Q: What does evGW0@r2SCAN give for orthorhombic BaAu₂P₄ (space group Fddd, orthorhombic) (remark: doubtful: the k-points may have missed a band edge, or a crossing of bands)?
A: The calculated Eg is 0.77 eV.